compound	space group	case	theory	mean transverse strain [%]
Ga₂NAs	#156	-1% axial strain in the [11-20] direction	DFT-PBE	0.272
shandite-type Pb₂Pd₃S₂	-	+1% axial strain in the [11-20] direction	DFT-PBEsol	-0.350
In₂Ni₃S₂ shandite	-	-1.5% axial strain in the [0001] direction	DFT-PBE	0.408
TiNbSr₂O₆	#123	-1.6% axial strain in the [001] direction	DFT-PBE	0.342
Hg2STe	P3m1	-2% uniaxial strain along [0001]	DFT-PBEsol	0.664
B₂NP	#160	+1.6% axial strain in the [0001] direction	DFT-PBEsol	-0.243
ZnMgSe₂	#156	+2.25% axial strain in the [0001] direction	DFT-PBEsol	-0.630
Mg₈S₇Se	#156	-0.5% axial strain in the [0001] direction	DFT-PBEsol	0.150